First-principles data

Task: estimate the rev-vdW-DF2//r2SCAN+rVV10 result for the reaction [C4H9S]* + HfCpCl3 → Cl* + [C4H9S]Hf(C5H5)Cl2 (HfCpCl3 = trichloro(cyclopentadienyl)hafnium) at a full inhibitor layer of butanethiol (bound by BuSH + OH* → C4H9S* + H2O; 3.3 per nm²) on non-crystalline HfO2 with 6.7 surface OH groups per square nanometer (lateral cell area: 1.19 nm²) (remark: not checked against measurements; in the adsorbed product the ligand only bridges to the surface; one patch of a glass that a learned potential made).
Answer: final-state energy with products adsorbed, relative to reactants at infinite separation -0.33 eV